Simulation summary

Formula & Symmetry & Case & Functional & Remark & Result \\
\hline
ordered Mg0.75Hg0.25Te0.75Se0.25 & R3m & - & r2SCAN & - & vt (polycrystal) 1.747 km/s; θD from elastic constants 183.4 K \\
HfVO4 & - & (001) film, about 10 Å thick ({110} on the underlying tetragonal axes) & r2SCAN & - & work function Φ 7.47 eV \\
La4Pd2Ag5 & P2/m & (100) facet, 14.8 Å thick film & r2SCAN+SOC & - & work function Φ 3.50 eV \\
Ga5N2P2Sb & R3m & - & PBEsol & - & single-crystal elastic constant C44 26.51 GPa; Poisson's ratio (Voigt–Reuss–Hill average) 0.316; longitudinal sound velocity vl (polycrystalline) 5.024 km/s; vt (polycrystal) 2.608 km/s; θD from elastic constants 332.4 K \\
ordered ZnS0.75Te0.125Se0.125 & Pm & - & SevenNet-0 (machine-learned potential) & - & polycrystalline shear modulus in the Voigt-Reuss-Hill approximation 24.04 GPa; E_Hill 64.06 GPa; highest Γ-point phonon frequency of the simulation cell 288.6 cm-1; mixing enthalpy with respect to R3m Zn4S3Te and R3m Zn4S3Se 1.862 meV/atom; Poisson's ratio (Voigt–Reuss–Hill average) 0.333; longitudinal sound velocity vl (polycrystalline) 4.662 km/s \\
Na2AcSbTe4 & P2/m & neutral native tellurium interstitial (Te_{i}), 32 atoms per supercell & SCAN0 & - & calculated largest energy gap near the Fermi level 1.553 eV; calculated HOMO-LUMO gap 1.553 eV \\
ordered MoS0.5Se0.5Te & Cm & - & LDA & - & calculated lowest direct band-gap energy E_dir 1.105 eV \\
YPd9In2 & P4/mmm & silver-for-palladium substitution (Ag_{Pd}) (site 4 of 4), 1 out of 18 & r2SCAN & - & cell length a 4.037 Å; c-axis length 12.15 Å; mean dopant–neighbour distance over the 12 closest atoms 2.885 Å; atomic volume change ΔΩ/Ω0 0.632 % \\
HfZr2TiN2 & Amm2 & S substituting for N (next to 2 Hf, 2 Ti and 2 Zr), 1 in 8 & vdW-DF & doubtful: it includes the strain energy of another functional's geometry & substitutional energy 1.38 eV \\
TiO & P-62m & - & HSE12s & - & density of electronic states g(E) within roughly 0.4 eV on either side of the Fermi level 0.078 states/eV per atom \\
La3Ag2Zn & - & (110)-oriented slab, thickness ≈ 11 Å, indexed as {110} in the underlying cubic cell & PBEsol & - & calculated band gap Eg 0.00 eV \\
Sc4Pt3Ag & R-3m & neutral H interstitial, 32-atom cell & WC & - & density of electronic states g(E) within roughly 0.4 eV on either side of the Fermi level 0.695 states/eV per atom \\
LaCuO3 & R-3c & fluorine-for-oxygen substitution (F_{O}), 1 out of 24 & LDA & - & density of electronic states g(E) within roughly 0.4 eV on either side of the Fermi level 0.261 states/eV per atom \\
Sc4AsS3 & I4/mmm & (100) surface, 13.1 Å film & WC & doubtful: it includes the strain energy of another functional's geometry & surface energy per unit area 0.74 J/m² \\
GdNbO4 & P2/c & (010) facet, 10.9 Å thick film & HSE06 & doubtful: it includes the strain energy of another functional's geometry & surface energy per unit area 1.29 J/m² \\
HfCr3 & C2/m & scandium-for-hafnium substitution (Sc_{Hf}) (16-fold site), 1 out of 9 & HSE06 & - & substitutional energy 0.70 eV \\